Computed values

wurtzite GaN (P63mc), P on N's site next to interstitial Li, in its lowest form at each charge
functional: HSE
remark: not checked against measurements
ΔE_f (q = +1, E_F = E_VBM) at a hydrostatic volume change ΔV/V_0 = -1.5%: 356 meV
ΔE_f (q = +1, E_F = E_VBM) at a hydrostatic volume change ΔV/V_0 = +1.5%: -346 meV
change in defect formation energy at -2% biaxial strain in the (001) plane for charge state +1, with the Fermi level at the VBM: 783 meV
change in defect formation energy at +2% biaxial strain in the (001) plane for charge state +1, with the Fermi level at the VBM: -593 meV
ΔE_form (-1% strain, uniaxial stress ∥ [100], q = +1, E_F at VBM, most stable orientation): 164 meV
ΔE_form (+1% strain, uniaxial stress ∥ [100], q = +1, E_F at VBM, most stable orientation): -94 meV

beta-Ga2O3 (C2/m), Ca substitutional on Ga (Ca_Ga), charge +1, spin 1, on the Ga site with 6 O at a mean 2.00 Å, about C1 symmetry, nucleus: O with 2 Ga at 1.88 Å and 1 Ca at 2.24 Å, 3.45 Å from the atom with the most spin
functional: r2SCAN on HSE06 geometries
¹⁷O NQCC: -6.39 MHz
Voronoi spin population of the atom: 0.516 electrons

rutile GeO2 (P42/mnm), Sc on Ge's site, net spin 1 μB at charge 0 and 0 μB at charge -1
functional: DD-r2SCAN
ΔQ in the one-dimensional configuration coordinate diagram (0/-1): 2.27 amu^½ Å
maximum displacement of any atom between the q = 0 and q = -1 geometries: 0.16 angstrom

amorphous InGaZnO4, Zn atom (neighbours O at 1.96, 2.03, 2.05 and 2.25 Å; H at 1.77 Å; nearest metal In at 2.95 Å; 1.77 Å from the defect) at an O vacancy holding one H (charge -1; as H on metal; the missing O was bonded to 2 In, 1 Ga and 1 Zn; nearest metals In at 1.8 Å, Zn at 1.9 Å, Ga at 2.3 Å, In at 2.6 Å and Zn at 3.0 Å)
functional: r²SCAN
remark: not checked against measurements; a learned potential made the glass; it may ionize in a larger cell; metals trap two of the electrons, and in HSE06 such forms are almost never as stable as charge +1; without the cell's charged background, about 0.2 eV higher per unit of positive charge; with the core hole its sign may differ
initial-state ΔBE(Zn 1s) vs. the Zn mean in the defect-free film: -0.15 eV
ΔE_B(Zn 1s, initial state) with respect to the same site in the defect-free cell: -0.07 eV

reaction [Fe(H2O)6]³⁺ + C4H2O4²⁻ ⇌ [Fe(C4H2O4)(H2O)4]⁺ + 2 H2O in aqueous solution, ligand, in any protonation state: maleate
functional: PBE0-D3(BJ)/SMD//B3LYP-D4 with 12 explicit outer waters
remark: the same calculation in ωB97M-V/SMD missed its lab check; the method's mean absolute error on like measurements is 3.3 log units
base-10 logarithm of the binding constant K at 25 °C: 9.8

gaseous Rh(CH3)3F3
functional: ωB97M-V//ωB97X-D3(BJ)
remark: a species has a lower, rearranged form
2S + 1 of the lowest-energy spin state: 2

Ta interstitial in a-Ni50Ta50, atom relaxed after insertion at the largest voids, unweighted mean over sites
functional: RPBE on r2SCAN geometries
remark: the same calculation in r2SCAN missed its lab check; a learned potential made the glass; some hops don't start from their lowest state; single hops understate the barrier to diffusion
activation energy of the lowest-barrier elementary jump: 1.04 eV

monoclinic HfO2, Sc-Al pair (Sc_Hf–Al_Hf), charge -1, spin 1/2, about C1 symmetry, nucleus: Al with 6 O at 1.84 to 2.18 Å, part of the defect, 1.87 Å from the atom with the most spin
functional: HSE
remark: this charge is never the stable one; the isotropic part lacks core polarization
aluminum-27 A-tensor principal value closest to zero: -14.0 MHz
aluminum-27 A-tensor principal value ranked second by magnitude: -16.5 MHz
aluminum-27 A-tensor principal value with the largest magnitude: -17.1 MHz

As-doped InGaZnO4 (R3m, 11.1% of Zn sites substituted, 1.4×10²¹ cm⁻³), crystal with Ga and Zn in separate layers, ordered array of neutral dopants, lattice fixed at undoped r2SCAN, site symmetry 1, no SOC
functional: r²SCAN
remark: not checked against measurements; another form is close in energy, and other methods may prefer it
calculated average position of the impurity-derived gap band with respect to the valence band top: 0.84 eV
calculated E_min − E_VBM for the impurity band in the gap: 0.59 eV
calculated in-gap impurity band maximum above the valence band edge: 0.90 eV
electron occupancy of the impurity band in the bandgap: 100 %
As character of the in-gap impurity band: 19 %
weight on the first coordination shell of As of the impurity band (IB) within the bandgap: 60 %

4H-SiC, complex of a vanadium substitutional on Si and a P substitutional on C, ground-state configuration in each charge state
functional: DD-r2SCAN
remark: not checked against measurements
relaxation volume of the defect with charge 0: 15.3 Å³
rate of change of formation energy with (001) in-plane biaxial tensile strain at charge 0: -515 meV/%
dE_f/dε (uniaxial stress ∥ [100], tensile ε > 0, q = 0): -205 meV/%

reaction Co(tmeda)Cl2* → Co(CH3N(CH2)CH2CH2N(CH3)CH3)Cl2* + H* on Si-terminated CoSi2(111) precovered with 2.7 N(CH3)2 per nm², 1.49 nm² cell, tmeda: tetramethylethylenediamine
functional: RPBE//rev-vdW-DF2
remark: the clean surface was searched harder than the layer; it binds differently on the clean surface; further bonds break past the saddle
change in transition-state energy from the clean surface, with both energies relative to the gas: 2.30 eV

SiCl4(ads) → SiCl3(ads) + Cl(ads) on tetragonal WSi2(112) (Si termination, Cl precoverage 8.0 nm⁻²), supercell area of 1.24 nm²
functional: harmonic transition-state theory on RPBE//rev-vdW-DF2
remark: the layer has a lower arrangement that the search missed; the barrier may be too high, as the path starts above the reactants' lowest state; the surface itself rearranges; the layer rearranges into a higher form than its reference, and a lower one may exist; may include a further rebuilding of the surface; may be too fast, as any rise to the separated fragments isn't counted
log10 of the reactive uptake coefficient at 300 °C, excluding site blocking by the layer: -46.0

amorphous indium gallium zinc oxide with an atomic ratio of In:Ga:Zn = 1:2:1, O atom (bonded to 1 In, 1 Ga and 1 Zn; 3.05 Å from the defect) at an O vacancy (charge +2; the missing O was bonded to 1 In and 2 Ga; nearest metals Ga at 2.0 Å, In at 2.4 Å, Ga at 3.0 Å, Ga at 3.1 Å and Ga at 3.2 Å)
functional: r²SCAN
remark: not checked against measurements; a learned potential made the glass; without the cell's charged background, about 0.2 eV higher per unit of positive charge; with the core hole its sign may differ
initial-state ΔBE(O 1s) vs. the O mean in the defect-free film: 0.11 eV
ΔE_B(O 1s, initial state) with respect to the same site in the defect-free cell: 0.21 eV

amorphous SiC:H dielectric whose H atomic fraction is 42% (represented by Si40C44H60), reaction Si-H + CH3OH → Si-OCH3 + H2 of one molecule with one Si-H bond, minimum encountered when sampling such bonds
functional: rev-vdW-DF2 on r2SCAN+rVV10 geometries
remark: the same calculation in r2SCAN+rVV10 missed its lab check on reaction energies; the glass is a bond-switching model
overall reaction energy from the separated molecule and glass to the reacted glass and gaseous by-product (negative if exothermic): -0.99 eV

TaSi2 (P6222), interstitial S, most stable site, S taken from H2S with release of H2
functional: RPBE on rescaled r2SCAN geometries
remark: not checked against measurements
dissolution energy neglecting zero-point vibrations: 5.45 eV
energy of solution corrected for zero-point vibrations using r2SCAN frequencies: 5.38 eV

OsAl (Pm-3m), vacancy-assisted Pt migration, at an Al lattice site with a paired Al vacancy, rich limits bounded by the pure elements or by spontaneously forming vacancies, no competing compounds included
functional: r²SCAN
remark: this method missed its lab check; a lower, disordered structure isn't counted; an upper bound; diffusion in real samples may be far faster
E_a for diffusion, equilibrium c_v, Os-rich: 5.88 eV
E_a for diffusion, equilibrium c_v, Al-rich: 6.77 eV

ordered Hf0.5Zr0.5O2 (Pc), Co substitutional on Hf (Co_Hf), polar orthorhombic phase, Hf and Zr in alternate (001) planes, charge -1, spin 2, about C1 symmetry, nucleus: O with 1 Co at 1.86 Å, 1 Hf at 2.19 Å and 1 Zr at 2.23 Å, 1.86 Å from the atom with the most spin
functional: r2SCAN on HSE06 geometries
¹⁷O NQCC: -2.03 MHz
Voronoi spin population of the atom: 0.310 electrons

Co diffusion along the Cu(111)/Si-terminated 3C-SiC(111) coincidence interface, near-coincidence 13:9 cell, rotated through 13.9°, SiC layer under -1.4% and -1.4% in-plane strain
functional: GGA-PBEsol
remark: the same calculation in r2SCAN missed its lab check; an idealized interface
solute segregation energy from the preferred site in bulk copper (negative for binding): -0.46 eV

gas-phase oxidative addition MoHCp(CO)2 + H2O → MoH2Cp(OH)(CO)2
functional: ωB97X-D3(BJ)
O···H distance for the cleaved bond in the product: 2.44 angstrom
Mayer bond order of the broken O-H bond in the product: 0.00
interatomic distance R(Mo-O) of the newly created bond in the product: 2.05 angstrom
Mayer bond order of the new Mo-O bond in the product: 0.90
interatomic distance R(Mo-H) of the newly created bond in the product: 1.68 angstrom
Mayer bond order of the new Mo-H bond in the product: 0.87

hydrogenated silicon-rich silicon nitride (SRN, a-SiN:H, H atomic fraction 13%) represented by Si52N56H16, one He atom, lowest-energy site in one cell, centered 2.52 Å from the nearest atom of the pristine glass, shortest contact He–H 2.56 Å
functional: PBE0-D3(BJ) on r2SCAN+rVV10 geometries
remark: not checked against measurements; the glass is a bond-switching model
solution energy (relative to the free gas, negative if bound): -0.03 eV

argon at the coincidence-lattice interface between the (110) face of Mo and the (001) face of TiN, one impurity atom per 0.84 nm², near-coincidence match of 12:10 surface cells, in-plane rotation 26.2°, misfit accommodated by straining TiN -1.9% and -4.1%
functional: GGA-PBEsol
remark: the same calculation in r2SCAN missed its lab check; an idealized interface, with no sites tried inside the TiN; the fracture surfaces are metastable
Rice-Wang ΔW_sep per solute, solute retained on the cleaved Mo surface (< 0 embrittling): -4.91 eV

amorphous gallium-zinc oxide (2:1 Ga:Zn), O atom (of those within 4 Å) whose 1s level changes most at an O vacancy (charge +2)
functional: HSE06 ΔSCF on r2SCAN geometries
remark: not checked against measurements; a learned potential made the glass; without the cell's charged background, about 0.2 eV higher per unit of positive charge; some sites include a lasting rearrangement of the glass
O 1s XPS binding energy shift from the oxygen average of the defect-free film, mean of the 3 sites coordinated to 3 Ga and 1 Zn: 0.54 eV
O 1s XPS binding energy shift from the oxygen average of the defect-free film, mean of the 3 sites coordinated to 1 Ga and 3 Zn: 0.34 eV

W2C (P-31m), vacancy-assisted Zn migration, occupying the W lattice site, associated with a missing W atom
functional: RPBE on r2SCAN geometries
remark: not checked against measurements
vacancy–solute binding energy, positive for attraction: 0.16 eV

CHCHCCHCHCC on the Al-terminated (100) surface of NiAl
functional: r2SCAN+rVV10//rev-vdW-DF2
remark: the same calculation in rev-vdW-DF2 missed its lab check
formation energy referenced to gas-phase CH4 and H2: 7.98 eV

Si dangling bond (backed by two Si and one Ge) with added NH2 near the interface of HfO2/SiO2 on Si0.75Ge0.25(001) strained to Si, 0.5 Å into the Si0.75Ge0.25 from interface 1, its upper (001) face against SiO2
functional: HISS
remark: one site in one model; the site was built around H, so may be tight; a lower structure may be missing; its depth differs with its charge; not checked against measurements
ΔE_pass vs. N2 and H2 molecules, Fermi level at the Si0.75Ge0.25 midgap (exothermic < 0): -2.60 eV
ΔE_pass for NH3 → 1/2 H2 passivation (exothermic < 0), E_F at midgap of Si0.75Ge0.25: -1.37 eV

adsorbate-free W (110) facet, Mg atom (bonded to 2 C, and to 4 W of the surface) of intact adsorbed MgCp2, at a coverage of 0.88/nm²
functional: r2SCAN ΔSCF on r2SCAN+rVV10 geometries
remark: its lab check passed, but had no case like this; partly dissociated, with a bond stretched by over 18%; its calibration, in a metal, may not carry over
Mg 2p3/2 binding energy (referenced to the Fermi level, calibrated to one measured line): 49.78 eV

cubic GaAs, P substitutional on Ga (P_Ga), net charge: +1, unpaired electrons: 1
functional: HSE06 (partly with r2SCAN force constants) + T-matrix
remark: not checked against measurements; the defect's scattering is probably a little low; a charged defect's resonance can depend on the cell's size; leaves out scattering by the defect's spin or reorientation; from a small supercell, whose images affect the defect strongly
lowest phonon resonance frequency (sharp or broad resonance) in the scattering phase shifts: 1.4 THz

gas-phase reaction HN(CH3)2 + SiCl(OSiH3)3 → HCl + Si(OSiH3)3(N(CH3)2), second reactant: a molecular model of a chloride; surface modeled: silica
functional: transition-state theory with Eckart tunneling on ωB97M-V//ωB97X-D3(BJ)
remark: not checked against measurements; overstated, as the saddle lies below the reactants
log10 of the high-pressure-limit rate constant (cm³ molecule⁻¹ s⁻¹) at 100 °C: -17.8
log10 of the high-pressure-limit rate constant (cm³ molecule⁻¹ s⁻¹) at 200 °C: -17.5
log10 of the high-pressure-limit rate constant (cm³ molecule⁻¹ s⁻¹) at 300 °C: -17.2
log10 of the high-pressure-limit rate constant (cm³ molecule⁻¹ s⁻¹) at 400 °C: -17.0

gaseous NbO, name: niobium monoxide
functional: B2GP-PLYP-D3(BJ)//ωB97X-D3(BJ)
remark: this method's mean absolute error is over its lab check's limit; spin-contaminated
adiabatic electron affinity: 1.02 eV

reaction HI* → H* + I* on Ru(0001) precovered with 1.3 dmbd per nm², 1.59 nm² cell, dmbd: 2,3-dimethylbutadiene
functional: RPBE//rev-vdW-DF2
remark: not checked against measurements
ΔE of reaction with adsorbates at infinite separation: -2.28 eV

Zn_Al point defect close to the interface of amorphous Al2O3 on amorphous InGaZn4O7, 1.9 Å from interface 2 in a-Al2O3, coordinated by 5 O
functional: HISS
remark: one site in one model; involves a charge at which the stack's own anions bond to each other; not converged with the cell's size; the same calculation in HSE06 missed its lab check
effective correlation energy U_eff at charge state 0: -1.15 eV

Si(CH3)(NH2)2-NHSiH3 + OH⁻ + N(CH3)4⁺ reaction (aqueous, Si-N cleavage, SiCN cluster model), with 3 extra water molecules treated explicitly, 1 mol L⁻¹ preassembled etchant, via an associative pathway
functional: LC-ωPBE-D3(BJ)/SMD//B3LYP-D4
remark: this method missed its lab check; the change with temperature is unreliable; ωB97M-V's Si-N barriers are far below those from measured etch rates
per-bond log10 TST rate (rate in s⁻¹) for 1 M preassociated etchant at T = 80 °C: 0.2